According to r²SCAN, monoclinic VNp2Na3Se6 (C2/m) has a volume of 25 Å³ per atom.

At the r²SCAN level, cubic Pt4IrU (F-43m) shows a volume of 17 Å³ per atom.

According to r2SCAN+rVV10, MnTiTe4 (P-3m1) has a volume of 27 Å³ per atom.

According to r²SCAN, orthorhombic OsRbSbO6 (Imma) has a volume of 15 Å³ per atom.

At the r2SCAN+rVV10 level, monoclinic Sn2Zr3S8 (C2/m) shows a volume of 24 Å³ per atom.

At the r²SCAN level, orthorhombic Fe6HoGe6 (Cmcm) shows a volume of 14 Å³ per atom.

At the r2SCAN+rVV10 level, monoclinic NpMgK2Te4 (P2/m) shows a volume of 34 Å³ per atom.

According to r²SCAN, monoclinic Pd3Sc2Ge2 (C2/m) has a volume of 17 Å³ per atom.